Calculations on the reaction Ir(EtCp)(chd)* → Ir(cyclo[CH2CHCHCHCHCH])(EtCp)* + H* on Ir(111) precovered with 5.0 O per nm² (1.61 nm² cell, chd: 1,3-cyclohexadiene) with harmonic transition-state theory on optB88-vdW//rev-vdW-DF2 (remark: the same calculation in rev-vdW-DF2 missed its lab check on clean surfaces' barriers; any barrier to entering the layer is left out; may be too fast, as any rise to the separated fragments isn't counted) yield a log10 of the reactive uptake coefficient at 300 °C, excluding site blocking by the layer of 0.0. Calculations on the dissociation of adsorbed CH3CH(CH3)OH into adsorbed CH3CH(CH2)OH and H on Cl-precovered Ru(0001) (5.9 Cl atoms per nm²) (1.02 nm² of surface per periodic cell) with harmonic transition-state theory on rev-vdW-DF2 (remark: this method missed its lab check on clean surfaces' barriers; any barrier to entering the layer is left out; may be too fast, as any rise to the separated fragments isn't counted) yield a log10 of the reactive uptake coefficient at 300 °C, excluding site blocking by the layer of -2.3. Calculations on N2H4(ads) → NH2NH(ads) + H(ads) on Mo(110) at a CO precoverage of 12.5 nm⁻² (1.12 nm² of surface per periodic cell) with harmonic transition-state theory on r²SCAN+rVV10//rev-vdW-DF2 (remark: the same calculation in rev-vdW-DF2 missed its lab check on clean surfaces' barriers; any barrier to entering the layer is left out) yield a log10 of the reactive uptake coefficient at 300 °C, excluding site blocking by the layer of 0.0. Calculations on the reaction WOF4* → WOF3* + F* on Si-terminated tetragonal WSi2(112) precovered with 3.2 N(CH3)2 per nm² (1.24 nm² cell) with harmonic transition-state theory on RPBE//rev-vdW-DF2 (remark: any barrier to entering the layer is left out; DFT didn't follow the whole path; may be too fast, as any rise to the separated fragments isn't counted) yield a log10 of the reactive uptake coefficient at 300 °C, excluding site blocking by the layer of -13.2. Calculations on the reaction HCOOH* → COOH* + H* on Rh(211) precovered with 9.4 CO per nm² (1.07 nm² cell) with harmonic transition-state theory on optB88-vdW//rev-vdW-DF2 (remark: the same calculation in rev-vdW-DF2 missed its lab check on clean surfaces' barriers; the barrier may be too high, as the path starts above the reactants' lowest state; any barrier to entering the layer is left out) yield a log10 of the reactive uptake coefficient at 300 °C, excluding site blocking by the layer of -6.2. With harmonic transition-state theory on RPBE//rev-vdW-DF2, we obtain for the SiH3N(CH3)2* → SiH2N(CH3)2* + H* step on Si-terminated CoSi2(111) at an N,N'-diisopropylacetamidinate (iPr-amd) precoverage of 1.3 nm⁻² (1.49 nm² cell, iPr-amd: N,N'-diisopropylacetamidinate) (remark: any barrier to entering the layer is left out; may be too fast, as any rise to the separated fragments isn't counted) a log10 of the reactive uptake coefficient at 300 °C, excluding site blocking by the layer of -25.6. Calculations on the reaction Si2H6* → SiH3SiH2* + H* on Ru/Si-terminated CsCl-type RuSi(110) precovered with 7.2 Cl per nm² (0.97 nm² of surface per periodic cell) with harmonic transition-state theory on RPBE//rev-vdW-DF2 (remark: the surface itself rearranges; the layer rearranges into a higher form than its reference, and a lower one may exist; any barrier to entering the layer is left out) yield a log10 of the reactive uptake coefficient at 300 °C, excluding site blocking by the layer of -11.9. Calculations on the reaction Cu(hfac)(cod)* → Cu(cyclo[CH2CH2CHCHCH2CHCHCH])(hfac)* + H* on Al-terminated θ-CuAl2(001) precovered with 15.9 Al per nm² (1.83 nm² cell, cod: 1,5-cyclooctadiene, hfac: hexafluoroacetylacetonate) with harmonic transition-state theory on rev-vdW-DF2 (remark: this method missed its lab check on clean surfaces' barriers; may be too fast, as any rise to the separated fragments isn't counted) yield a log10 of the reaction probability per incident gas molecule at 300 °C of 0.0. With harmonic transition-state theory on rev-vdW-DF2, we obtain for SiH3Cl(ads) → SiH2Cl(ads) + H(ads) on Si-terminated TaSi2(10-12), N(CH3)2-precovered at 3.9 nm⁻² (1.53 nm² of surface per periodic cell) (remark: this method missed its lab check on clean surfaces' barriers; the saddle has no imaginary mode on a rigid slab; the layer rearranges into a higher form than its reference, and a lower one may exist; any barrier to entering the layer is left out) a log10 of the reactive uptake coefficient at 300 °C, excluding site blocking by the layer of -2.3. With harmonic transition-state theory on optB88-vdW//rev-vdW-DF2, we obtain for the reaction Sc(Me-amd)3* → Sc(CH3NC(CH3)NCH2)(Me-amd)2* + H* on Al/Sc-terminated Al3Sc(111) precovered with 10.3 Sc per nm² (2.03 nm² cell, Me-amd: N,N'-dimethylacetamidinate) (remark: the same calculation in rev-vdW-DF2 missed its lab check on clean surfaces' barriers; the barrier may be too high, as the path starts above the reactants' lowest state; the surface itself rearranges; may be too fast, as any rise to the separated fragments isn't counted) a log10 of the reaction probability per incident gas molecule at 300 °C of 0.0. Calculations on the surface reaction TiCl4(ad) → TiCl3(ad) + Cl(ad) on the Si termination of C54-TiSi2(111) in the presence of 17.6 preadsorbed H atoms per nm² (1.36 nm² of surface per periodic cell) with harmonic transition-state theory on optB88-vdW//rev-vdW-DF2 (remark: the same calculation in rev-vdW-DF2 missed its lab check on clean surfaces' barriers; the layer has a lower arrangement that the search missed; the barrier may be too high, as the path starts above the reactants' lowest state; the surface itself rearranges; the search may have missed a lower arrangement of the layer; may include a further rebuilding of the surface; may be too fast, as any rise to the separated fragments isn't counted) yield a log10 of the reactive uptake coefficient at 300 °C, excluding site blocking by the layer of -6.2. With harmonic transition-state theory on rev-vdW-DF2, we obtain for the reaction Ru(chd)(CO)3* → Ru(chd)(CO)2* + CO* on Al-terminated RuAl(100) precovered with 14.9 Al per nm² (1.61 nm² cell, chd: 1,3-cyclohexadiene) (remark: this method missed its lab check on clean surfaces' barriers; the saddle has no imaginary mode on a rigid slab; the layer is metastable; may be too fast, as any rise to the separated fragments isn't counted) a log10 of the reaction probability per incident gas molecule at 300 °C of 0.0. With harmonic transition-state theory on optB88-vdW//rev-vdW-DF2, we obtain for the reaction SiH3N(CH3)2* → SiH2N(CH3)2* + H* on Ni-terminated δ-Ni2Si(100) (axes b < a < c) precovered with 2.9 PF3 per nm² (1.05 nm² cell) (remark: the same calculation in rev-vdW-DF2 missed its lab check on clean surfaces' barriers; the layer rearranges into a higher form than its reference, and a lower one may exist; may be too fast, as any rise to the separated fragments isn't counted) a log10 of the reactive uptake coefficient at 300 °C, excluding site blocking by the layer of 0.0.